DFT results

Within LAK on r2SCAN geometries, an O atom (bonded to 3 Ga; 3.24 Å from the defect) at interstitial H (charge +1; as a hydroxyl; nearest metals Ga at 2.4 Å, Ga at 2.5 Å, Ga at 2.5 Å, Ga at 2.7 Å and Ga at 2.8 Å) in non-crystalline Ga2O3 (remark: such values missed their lab check; a learned potential made the glass) is found to have an electric quadrupole coupling constant C_Q of the O-17 nucleus of 5.40 MHz.